Task: estimate the SevenNet-l3i5+D3(BJ) (machine-learned potential) result for La3ScO6 (R3).
Answer: energy of formation -3.49 eV/atom

Task: estimate the PBEsol result for Cd2Hg3SeTe4 (Cm, no. 8).
Answer: energy of formation -0.22 eV/atom

Q: What does MACE-MPA-0 (machine-learned potential) give for YSc3AlGaN6 (C2)?
A: The energy of formation is -1.36 eV/atom.

Task: estimate the r2SCAN result for O6Pb2TiZr (P4mm, no. 99).
Answer: energy of formation -2.63 eV/atom

In the lab, MgTe (P63mc) shows a formation enthalpy of -209.3 kJ/mol (wurtzite, 298 K).
Q: What does PBE+D3(BJ) give for wurtzite MgTe (P6_3mc, no. 186)?
A: The energy of formation is -0.79 eV/atom.

Task: estimate the WC result for NaBaPbReO6 (F-43m).
Answer: energy of formation -1.90 eV/atom

Q: What does PBEsol give for a 2D form of BiGeSbTe4 (R3m, no. 160) (1-layer-thick film) (remark: doubtful: it includes the strain energy of another functional's geometry)?
A: The energy of formation is -0.12 eV/atom.

Q: What does PBE give for Ga2NP (Pmn21) (remark: doubtful: it includes the strain energy of another functional's geometry)?
A: The energy of formation is -0.27 eV/atom.